Calculated properties

Nb6MoRh (Cmmm) by PBEsol (remark: without LO-TO splitting) → highest Γ-point phonon frequency 257 cm⁻¹